HISS gives a (100)-oriented BeZnS2 surface (Pna21) (film thickness 12.4 Å) (remark: doubtful: it includes the strain energy of another functional's geometry) a surface energy of 0.54 J m⁻².
HISS predicts that a (110) film of MgScRhPd (film thickness ~11 Å) has a D(E) averaged from about 0.2 eV below to about 0.2 eV above E_F of 0.317 states/eV per atom.
DFT-HSE06 gives Hf6PtSn (Pm-3) a D(E) averaged from about 0.4 eV below to about 0.4 eV above E_F of 0.640 states/eV per atom.
DFT-PBEsol gives a Ge dopant on an As site (Ge(As)) (next to 1 Cs, 3 K and 7 Rb) in ordered Cs0.5Rb1.5KAs (P3m1) (site fraction 1/8) a substitution energy of 1.89 eV.
r2SCAN+D3(BJ) predicts that a (11-20)-oriented ordered In0.5Ga0.5As0.25Sb0.75 surface (P3m1) (film thickness 8.8 Å) has an E_vac − E_CBM of 3.78 eV.
OFR2 gives triuranium octaoxide (P-31m) a magnetic moment of 0.18 μB/atom.
SG4 predicts that the (100) surface of CaRh2GaGe (I4mm) (10.4 Å film) has a D(E) averaged from about 0.2 eV below to about 0.2 eV above E_F of 0.569 states/eV per atom.
DFT-r2SCAN predicts that a (110)-oriented ordered Hf0.75Zr0.25C surface (P4/mmm) (film thickness 9.2 Å) has a surface energy of 1.86 J m⁻².